With r2SCAN+rVV10, we obtain for La2Pd2Te in P4/mbm an electrons per atom (filled shells, La 5d) of 2.1, a band centre from the Fermi level (filled shells, La 5d) of -2.78 eV, an electrons per atom (filled shells, La 4f) of 0.2, a band centre from the Fermi level (filled shells, La 4f) of -2.31 eV, an electrons per atom (filled shells, Pd 4d) of 9.2 and a band centre from the Fermi level (filled shells, Pd 4d) of -3.41 eV.

With r²SCAN, we obtain for Ag1 Ba1 Mg1 Zn2 in Imm2 an electrons per atom (filled shells, Ba 5p) of 6.0, a band centre from the Fermi level (filled shells, Ba 5p) of -13.84 eV, an electrons per atom (filled shells, Ag 4d) of 9.9, a band centre from the Fermi level (filled shells, Ag 4d) of -5.19 eV, an electrons per atom (filled shells, Zn 3d) of 10 and a band centre from the Fermi level (filled shells, Zn 3d) of -7.36 eV.